Calculated properties

WC run on SrY3Zn4 [P4/mmm], La substituting for Sr, 1 in 4 finished: D(E) averaged from about 0.4 eV below to about 0.4 eV above EF = 0.849 states/eV per atom
LDA run on FePd2Ni [P2/m, monoclinic], neutral Ni-on-Pd antisite defect (Ni(Pd)) (next to 4 Fe, 2 Ni and 6 Pd), 32 atoms/cell finished: D(E) averaged from about 0.4 eV below to about 0.4 eV above EF = 1.048 states/eV per atom, spin polarization near EF = -60.51 %, total magnetic moment per cell = 34.1 μB, largest local spin magnetic moment μ_spin = 2.966 μB
rVV10 run on Pt9Zn2Sn [P4/mmm, tetragonal] finished: D(E) averaged from about 0.4 eV below to about 0.4 eV above EF = 0.703 states/eV per atom
mBEEF run on Ba2AgZn3 [Fmmm, orthorhombic] finished: D(E) averaged from about 0.4 eV below to about 0.4 eV above EF = 0.712 states/eV per atom
HSE06 run on PtAgCuAl9 [P4mm, tetragonal], neutral Al-on-Pt antisite defect (Al(Pt)), 48 atoms/cell finished: D(E) averaged from about 0.4 eV below to about 0.4 eV above EF = 0.251 states/eV per atom
GGA-PBEsol run on Y2Zn6Ge3 [P31m, trigonal], neutral Ge self-interstitial (Ge(i)), 33 atoms/cell finished: D(E) averaged from about 0.4 eV below to about 0.4 eV above EF = 0.232 states/eV per atom
HSE12s run on CaCu2In [Pmma], neutral Ca vacancy, 32-atom cell finished: D(E) averaged from about 0.4 eV below to about 0.4 eV above EF = 0.324 states/eV per atom
BLYP run on TaW2SnS8, two-dimensional crystal finished: D(E) averaged from about 0.4 eV below to about 0.4 eV above EF = 0.302 states/eV per atom
MS-B86bl run on Ti10Si7 [P-31m], As substituting for Si (12-fold site), 1 in 14 finished: D(E) averaged from about 0.4 eV below to about 0.4 eV above EF = 0.658 states/eV per atom
WC run on ZrTaNi4 [F-43m, cubic] finished: D(E) averaged from about 0.4 eV below to about 0.4 eV above EF = 1.183 states/eV per atom
rMS-RPBEl run on Y3TaPd12 [P4/mmm, tetragonal], neutral Y-on-Pd antisite defect (Y(Pd)) (site 4 of 5), 32 atoms/cell finished: D(E) averaged from about 0.4 eV below to about 0.4 eV above EF = 0.263 states/eV per atom
HISS run on Sr2Zn3InAl4 [P-4m2, tetragonal], neutral Al vacancy (V(Al)) (site 1 of 3), 30 atoms/cell finished: D(E) averaged from about 0.4 eV below to about 0.4 eV above EF = 0.307 states/eV per atom
GGA-PBEsol run on Hf6NiTe2 [P31m, trigonal], substitutional Br impurity at the Te site (Br(Te)), 1 out of 6 finished: D(E) averaged from about 0.4 eV below to about 0.4 eV above EF = 0.682 states/eV per atom
GGA-PBEsol run on IrRhNi2 [I-4m2, tetragonal], substitutional Pt impurity at the Ir site (Pt(Ir)), 1 out of 9 finished: D(E) averaged from about 0.4 eV below to about 0.4 eV above EF = 1.376 states/eV per atom
GGA-PBEsol run on NbVRu2 [P4/mmm], neutral Ru-on-V antisite, 32-atom cell finished: D(E) averaged from about 0.4 eV below to about 0.4 eV above EF = 1.004 states/eV per atom
GGA-PBEsol run on RuPt [R-3m], neutral Pt-on-Ru antisite, 32-atom cell finished: D(E) averaged from about 0.4 eV below to about 0.4 eV above EF = 1.271 states/eV per atom
GGA-PBEsol run on Sc5TeSe5 [P-1, triclinic], neutral Se vacancy (V(Se)) (site 2 of 3), 33 atoms/cell finished: D(E) averaged from about 0.4 eV below to about 0.4 eV above EF = 0.477 states/eV per atom
GGA-PBEsol run on Mg4FeRh5 [P4/mmm, tetragonal], substitutional Pt impurity at the Rh site (Pt(Rh)) (site 2 of 3), Pt doping level: 5% (remark: doubtful) finished: D(E) averaged from about 0.4 eV below to about 0.4 eV above EF = 0.642 states/eV per atom
r2SCAN+rVV10 run on ZrCoPt2 [P4/mmm, tetragonal], substitutional Cu impurity at the Pt site (Cu(Pt)), 1 out of 16 finished: D(E) averaged from about 0.4 eV below to about 0.4 eV above EF = 0.375 states/eV per atom, spin polarization near EF = -62.15 %, total magnetic moment per cell = 6.264 μB, largest local spin magnetic moment μ_spin = 1.209 μB
GGA-PBEsol run on Hf15B3C2N10 [Cm, monoclinic], long dopant–dopant distance finished: D(E) averaged from about 0.4 eV below to about 0.4 eV above EF = 0.226 states/eV per atom, energy of the pair relative to the two isolated defects = 0.004 eV
OFR2 run on Ni2AuZn [P4/mmm, tetragonal] finished: D(E) averaged from about 0.4 eV below to about 0.4 eV above EF = 0.910 states/eV per atom, spin polarization near EF = -36.63 %, largest local spin magnetic moment μ_spin = 0.312 μB
HSE06 run on RuNi3Si4 [R3, rhombohedral], neutral Ni-on-Ru antisite defect (Ni(Ru)), 32 atoms/cell finished: D(E) averaged from about 0.4 eV below to about 0.4 eV above EF = 0.208 states/eV per atom
r2SCAN+rVV10 run on MoCoPt14 [P4/mmm, tetragonal], neutral Mo-on-Pt antisite defect (Mo(Pt)) (site 5 of 5), 32 atoms/cell finished: D(E) averaged from about 0.4 eV below to about 0.4 eV above EF = 0.932 states/eV per atom, spin polarization near EF = -3.35 %, total magnetic moment per cell = 6.881 μB, largest local spin magnetic moment μ_spin = 2.349 μB
WC run on KAg2 [P6_3/mmc, hexagonal], substitutional Hf impurity at the K site (Hf(K)), 1 out of 12 finished: D(E) averaged from about 0.4 eV below to about 0.4 eV above EF = 0.379 states/eV per atom
MS-B86bl run on CdSn4Te5 [I4/mmm, tetragonal], neutral Cd-on-Te antisite defect (Cd(Te)) (next to 4 Cd and 2 Sn), 50 atoms/cell finished: D(E) averaged from about 0.4 eV below to about 0.4 eV above EF = 0.210 states/eV per atom
SCAN run on MnRu2As [Fm-3m, cubic] finished: D(E) averaged from about 0.4 eV below to about 0.4 eV above EF = 0.505 states/eV per atom, spin polarization near EF = 89.08 %, largest local spin magnetic moment μ_spin = 3.480 μB
GGA-PBEsol run on Pt2Sn3 [P6_3/mmc, hexagonal], substitutional Ga impurity at the Sn site (Ga(Sn)) (10-fold site), Ga doping level: 4.17% (remark: doubtful: differences from other cells or methods may come from unequal k-meshes, smearings or other settings) finished: D(E) averaged from about 0.4 eV below to about 0.4 eV above EF = 0.321 states/eV per atom
GGA-PBEsol run on Ti6CN5 [P-3m1, trigonal] finished: D(E) averaged from about 0.4 eV below to about 0.4 eV above EF = 0.368 states/eV per atom
HSE06 run on Sc2ZrO [Cmmm], neutral Xe interstitial, 36-atom cell finished: D(E) averaged from about 0.4 eV below to about 0.4 eV above EF = 0.528 states/eV per atom
r2SCAN+D3(BJ)-ATM run on Ag7Cu2 [R-3] (remark: doubtful) finished: D(E) averaged from about 0.4 eV below to about 0.4 eV above EF = 0.230 states/eV per atom
r2SCAN+rVV10 run on ScCoIn5 [P4/mmm, tetragonal], neutral Sc-on-Co antisite defect (Sc(Co)), 28 atoms/cell finished: D(E) averaged from about 0.4 eV below to about 0.4 eV above EF = 0.483 states/eV per atom
r2SCAN+D3(BJ) run on tantalum disilicide [P3_212, trigonal] finished: D(E) averaged from about 0.4 eV below to about 0.4 eV above EF = 0.282 states/eV per atom